Computed values

RPBE//rev-vdW-DF2 gives the reaction Mo(CH2CHCH2)Cp(CO)2* → Mo(cyclo[CCHCHCHCH])(CH2CHCH2)(CO)2* + H* on Mo(111) a transition-state energy relative to the adsorbed reactant of 0.49 eV and a transition-state energy relative to the gas-phase reactant of -0.56 eV.
rev-vdW-DF2 gives few-layer MoS2 (5 layers, stacking order AbA-BcB-AbA-BaB-AcA) (site letters run upward through the stack, cations lowercase and anions uppercase) (remark: not checked against measurements) an interlayer spacing between layers 1 and 2 from the bottom (nearest atomic planes) of 3.018 Å, an interlayer spacing between layers 2 and 3 from the bottom (nearest atomic planes) of 3.018 Å, an interlayer spacing between layers 3 and 4 from the bottom (nearest atomic planes) of 3.042 Å and an interlayer spacing between layers 4 and 5 from the bottom (nearest atomic planes) of 3.019 Å.
HSE06 predicts that polar orthorhombic (Pca21) HfO2 with La on 6.25% of the cation sites and F on 3.12% of the anion sites (stress-free, one quasi-random Hf30La2O62F2 cell) has a one third of the trace of the static dielectric tensor at fixed strain of 21.7, a static relative permittivity εr along the long axis a at constant strain of 18.8, a constant-strain static dielectric constant, b-axis component of 23.3 and a clamped static relative permittivity along the polar axis c of 22.9.
rev-vdW-DF2 predicts that iPr-amd adsorbed on Al/Ni-terminated NiAl(110) (iPr-amd: N,N'-diisopropylacetamidinate) (remark: this method missed its lab check) has an energy of formation from CH4(g), NH3(g) and H2(g) of 5.40 eV.
r2SCAN predicts that a Zn atom (neighbours O at 1.89, 1.92 and 1.92 Å; nearest metal Zn at 3.06 Å; 2.65 Å from the defect) at an O vacancy (charge +2; the missing O was bonded to 1 In and 3 Zn; nearest metals In at 2.3 Å, Zn at 2.4 Å, Zn at 2.5 Å, Zn at 2.7 Å and Zn at 3.3 Å) in amorphous In-Zn oxide (In:Zn = 1:2) (remark: such values missed their lab check; a learned potential made the glass) has a ⁶⁷Zn quadrupolar coupling constant C_Q of 55.3 MHz and an asymmetry parameter of the nuclear quadrupole interaction of 0.04.
LC-ωPBE-D3(BJ)/SMD//B3LYP-D4 gives the aqueous cleavage of the Si-O bond of Si(OH)2-O in the ring Si(OH)2O(SiH2O)2 (a cluster model of strained SiO2) by water (3 additional explicit water molecules, pure water, associative mechanism) (remark: this method missed its lab check; in ωB97M-V/SMD it lies below a neighboring minimum, so is no barrier from that side) a G_rel of the 2nd TS (2 H transfers, T = 25 °C, zero at isolated reactants) of 74.1 kJ/mol and a ΔG(TS3, Si–O cleavage + H transfer) vs. separated reactants at 25 °C of 79.1 kJ/mol.
PBE0-D3(BJ) predicts that the gas-phase reaction AlCl → Al + Cl (remark: not checked against measurements) has a ΔH_298K of reaction of 497.5 kJ/mol and a reaction entropy change, ΔSr, at 298 K and 1 bar of 102 J/(mol K).
r2SCAN with half a core hole gives an O atom (neighbours Ga at 1.86 Å (which has 4 O), Zn at 1.99 Å (4 O), In at 2.13 Å (5 O); 1.7 Å from the defect) at an O vacancy (charge +2; the missing O was bonded to 1 In, 1 Ga and 1 Zn; nearest metals Zn at 2.0 Å, In at 2.3 Å, Ga at 2.9 Å, Zn at 3.2 Å and Ga at 3.3 Å) in low-density non-crystalline InGaZnO4 (mass density 4.75 g/cm³) (1 eV broadening applied, energy calibrant: measured ZnO peak) (remark: such values missed their lab check; a learned potential made the glass) an E_onset (O K-edge, σ = 0.25 Mb) of 531.59 eV, an intensity-weighted mean energy of the O K-edge absorption (528–548 eV) of 538.78 eV, an energy of the 1st of 3 peaks in the oxygen K-edge X-ray absorption spectrum of 534.8 eV, a photon energy of O K-edge absorption peak 2 of 3 of 540.1 eV and an O K-edge photoabsorption peak location (no. 3 of 3) of 546.0 eV.
DD-PBE0 gives O_i in a-Ga-Zn-O (Ga:Zn = 5:1) (at a site where it rests at charge 0 as a peroxide ion, with O bonded to Ga at 1.90 Å, and O bonded to Ga at 1.92 Å, Ga at 2.01 Å, Fermi level at the conduction band minimum, against ½O2) (remark: a learned potential made the glass; not checked against measurements, and a related check on crystals missed; a single hole may be bound too weakly; one site in one model) a formation energy of the defect in the -1 charge state of -0.45 eV.
LDA predicts that wurtzite AlN with Be on 25% of the cation sites and Sn on 25% of the cation sites (stress-free, one quasi-random Al24Be12Sn12N48 cell) (remark: not checked against measurements) has a unit-cell dimension a of 3.120 Å and a c of 4.999 Å.
r2SCAN molecular dynamics gives the recoil ejection of H from the surface of Ru(0001), with a full layer of H in fcc hollows (kick along the outward normal to the H atom, which has 3 H-Ru bonds to the surface and is outermost, 1.01 nm² cell at 0 K, one trajectory after a recoil of 2.982 eV) a peak restoring force on H of 2.18 eV/Å, an upward displacement of the H atom at maximum force of 0.89 Å, an outgoing angle θ_out measured from the normal as the H gets clear of the surface of 2 °, a surface-parallel component of the H kinetic energy at escape of 0.00 eV, a kinetic energy in the slab upon escape of the hydrogen atom of 0.02 eV and a max. displacement in the slab as the H gets clear of 0.03 Å.
HSE06 predicts that a Ti vacancy defect in tetragonal SrTiO3 (space group I4/mcm) (charge -3, spin 1/2, about C1 symmetry, nucleus: Ti with 6 O at 1.86 to 2.06 Å, 1.94 Å from the atom with the most spin) (remark: this charge is never the stable one; some of the distortion may be the host's own) has a l = 1 component of the spin population in the atom's PAW sphere of -0.002 electrons and a d-projected spin magnetization within the atom's PAW sphere of -0.037 electrons.